First-principles data

Within LDA (VWN), fcc metallic rhodium is found to have an electronic density of states near the Fermi level (within about 0.4 eV) of 1.413 states/eV per atom.
Y$_{6}$In$_{2}$GaP$_{3}$ [C2/m] was studied in LDA, where its electronic density of states near the Fermi level (within about 0.4 eV) equals 0.516 states/eV per atom.